Computed values

Crystal & Space group & Case & Functional & Remark & Substitution energy [eV] \\
\hline
Mg₂Ge & P31m & point defect Pb_Mg (4-fold site), 1-in-18 replacement & r2SCAN meta-GGA & - & 1.67 \\
YInO3 & Pnma & Hg substituting for In, 1 in 8 & DFT-LDA & doubtful: it includes the strain energy of another functional's geometry & 4.57 \\